First-principles data

At the HSE06 level, monoclinic BaZnFeF7 (P2_1/c, monoclinic) shows a computed band gap of 5.1 eV.
At the r2SCAN+U level, triclinic BaIn2CrF8 (P-1, triclinic) shows an electron mass (at 4° from the normal to the ab plane) of 0.65 m_e, an electron mass (at 20° from b) of 0.76 m_e and an electron mass (at 4° from [1−10]) of 2.0 m_e.
At the r²SCAN level, tetragonal K2NaH2Cl (P4/mmm, tetragonal) shows a hole mass (in the ab plane) of 1.4 m_e.
At the r²SCAN level, cubic Ti4Rh2N (Fd-3m, cubic) shows an interband ε2 (3 eV) of 27 and an interband ε2 (5 eV) of 11.
According to r²SCAN, rhombohedral Sc2BiS (R-3m, rhombohedral) has an elastic constant (C11) of 133 GPa, an elastic constant (C12) of 39.7 GPa, an elastic constant (C13) of 60.7 GPa, an elastic constant (C33) of 139 GPa, an elastic constant (C44) of 63.5 GPa and an elastic constant (C14) of 15.8 GPa.
At the r²SCAN level, CrNi14Ir (Amm2) shows a field gradient Vzz (Cr) of 1.80 ×10²¹ V/m², a field gradient's asymmetry (Cr) of 0.89, a quadrupole coupling size (Cr) of 6.52 MHz and a highest NQR line (Cr) of 3.66 MHz.
According to r2SCAN + SOC, triclinic C18H16S2 (P-1, triclinic) has a r2SCAN gap with the coupling of 1.82 eV.
At the r²SCAN level, cubic RhIrGaAl (F-43m, cubic) shows a mean Bader charge (Rh) of -1.08 e, a mean Bader charge (Ir) of -1.89 e, a mean Bader charge (Ga) of 0.78 e and a mean Bader charge (Al) of 2.19 e.
According to r²SCAN, B2 neptunium monoarsenide has an electrons per atom (filled shells, Np 6d) of 2.3, an electrons per atom (filled shells, Np 5f) of 4.1, a band centre from the Fermi level (filled shells, Np 5f) of -1.38 eV, an electrons per atom (filled shells, As 4s) of 1.5, a band centre from the Fermi level (filled shells, As 4s) of -10.68 eV and an electrons per atom (filled shells, As 4p) of 3.5.
According to r2SCAN+rVV10, triclinic C7H5Br2NO2 (P-1, triclinic) has an electrons per atom (filled shells, N 2p) of 3.2, a band centre from the valence band top (filled shells, N 2p) of -5.01 eV, an electrons per atom (filled shells, Br 4p) of 5.0 and a band centre from the valence band top (filled shells, Br 4p) of -2.65 eV.
At the r²SCAN level, monoclinic Hf2Cr3Mn (C2/m, monoclinic) shows an elastic constant (C11) of 192 GPa, an elastic constant (C12) of 41.1 GPa, an elastic constant (C13) of 65.6 GPa, an elastic constant (C22) of 203 GPa, an elastic constant (C23) of 39.1 GPa and an elastic constant (C33) of 213 GPa.
According to r²SCAN, tetragonal SrMg8Ag4 (I4/mmm, tetragonal) has a states at the Fermi level per eV per atom of its element (Sr 4d) of 1.34 and a states at the Fermi level per eV per atom of its element (Ag 4d) of 0.041.
According to r2SCAN+rVV10, trigonal ordered Hf0.2Ti0.8Se2 (P-3m1, trigonal) has an electrons per atom (filled shells, Hf 5d) of 2.8, an electrons per atom (filled shells, Ti 3d) of 2.6, a band centre from the Fermi level (filled shells, Ti 3d) of -3.01 eV, an electrons per atom (filled shells, Se 4p) of 4.5 and a band centre from the Fermi level (filled shells, Se 4p) of -2.99 eV.
At the r2SCAN+U+rVV10 level, orthorhombic K5TiCl8 (Cmmm, orthorhombic) shows an other spins edge below the valence band top of 1.72 eV and an other spins edge above the conduction band bottom of 0.65 eV.
At the r2SCAN+rVV10 level, tetragonal Rb4MnS4 (P4_2/nmc, tetragonal) shows a field gradient Vzz (Rb) of 3.63 ×10²¹ V/m², a field gradient's asymmetry (Rb) of 0.52, a quadrupole coupling size (Rb) of 11.7 MHz, a highest NQR line (Rb) of 6.11 MHz, a field gradient Vzz (Mn) of -6.28 ×10²¹ V/m² and a field gradient's asymmetry (Mn) of 0.76.
At the r²SCAN level, orthorhombic rubidium orthophosphate (Pnma, orthorhombic) shows a nearest neighbours (P–O) of 1.55 Å and a nearest neighbours (Rb–O) of 2.72 Å.
At the r²SCAN level, tetragonal CsRb2Au3 (P4/mmm, tetragonal) shows a nearest neighbours (Rb–Au) of 3.54 Å and a nearest neighbours (Cs–Au) of 3.69 Å.
At the r2SCAN+U level, trigonal Rb2MnTeO6 (P-31c, trigonal) shows an energy above hull of 0.0 meV/atom, a density of 4.86 g/cm³ and a formation energy with spin-orbit coupling of -1.678 eV/atom.
At the r²SCAN level, Ba3RhSn3 (C2/m) shows an electrons per atom (filled shells, Sn 5p) of 3.4 and a band centre from the Fermi level (filled shells, Sn 5p) of -1.79 eV.
At the r²SCAN level, orthorhombic K2RhS2 (Immm, orthorhombic) shows an energy above hull of 30 meV/atom, a cohesive energy of 3.59 eV/atom and a density of 3.38 g/cm³.
At the r2SCAN+rVV10 level, monoclinic (NH4)2CrO4 (C2/m, monoclinic) shows a mean Bader basin volume (N) of 15.7 Å³, a mean Bader basin volume (H) of 2.4 Å³, a mean Bader basin volume (Cr) of 7.3 Å³ and a mean Bader basin volume (O) of 17.1 Å³.
At the r²SCAN level, rhombohedral ZrTiCN (R3m, rhombohedral) shows a colour CIELAB (L*) of 56, a colour CIELAB (a*) of 1, a colour CIELAB (b*) of -12 and a colour CIELAB (C*) of 12.
At the HSE06 level, monoclinic Y6SnSi2Te3 (C2/m, monoclinic) shows a computed band gap of 0.0 eV.
According to r²SCAN, cubic TiNbCrMn (F-43m, cubic) has a site moments (Ti) of -0.51 μB, a site moments (Nb) of -0.48 μB, a site moments (Cr) of 1.73 μB and a site moments (Mn) of 1.18 μB.